{"compound": "Ag₂Zn₃F₈", "space_group": "C2/m, no. 12", "system": "Zn on the Ag site, in the growth limit that most favours this defect", "method": "r2SCAN with HSE06 band edges", "remark": "further charges may be stable", "formation energy ΔEf with the Fermi level at the center of the bandgap [eV]": 1.14}
{"compound": "MgCd₄S₅", "space_group": "I-4, no. 82", "system": "substitutional In on the Cd site, in the growth limit that most favours this defect", "method": "r2SCAN+rVV10 with HSE06 band edges", "formation energy ΔEf with the Fermi level at the center of the bandgap [eV]": -0.50}
{"compound": "InAl₂P₃", "space_group": "Cc, no. 9", "system": "P on the In site, in the growth limit that most favours this defect", "method": "r2SCAN with HSE06 band edges", "remark": "further charges may be stable", "formation energy ΔEf with the Fermi level at the center of the bandgap [eV]": 1.93}
{"compound": "Ag₂TeS₃", "space_group": "Cc, no. 9", "system": "substitutional Nb on the Te site, in the growth limit that most favours this defect", "method": "r2SCAN with HSE06 band edges", "formation energy ΔEf with the Fermi level at the center of the bandgap [eV]": 1.32}
{"compound": "Hg₂ZnTe₃", "space_group": "Cc, no. 9", "system": "substitutional F on the Te site, Wyck. 4a, frac. coords. 0.12 0.43 0.36, most defect-favoring growth limit", "method": "r2SCAN+rVV10 with HSE06 band edges", "remark": "further charges may be stable", "formation energy ΔEf with the Fermi level at the center of the bandgap [eV]": 1.34}
{"compound": "BaSr₂O₃", "space_group": "Immm, no. 71", "system": "substitutional F on the O site, 2d (0.5, 0, 0.5), growth limit minimizing the defect's ΔHf", "method": "r2SCAN with HSE06 band edges", "formation energy ΔEf with the Fermi level at the center of the bandgap [eV]": -0.95}
{"compound": "Na₂HgO₂", "space_group": "I4/mmm, no. 139", "system": "Na self-interstitial, in the growth limit that most favours this defect", "method": "r2SCAN with HSE06 band edges", "remark": "further charges may be stable", "formation energy ΔEf with the Fermi level at the center of the bandgap [eV]": 0.98}
{"compound": "BaPd2S4", "space_group": "P21/m", "system": "interstitial H, in the growth that favours it most", "method": "r2SCAN with HSE06 band edges", "remark": "further charges may be stable", "formation energy ΔEf with the Fermi level at the center of the bandgap [eV]": 1.10}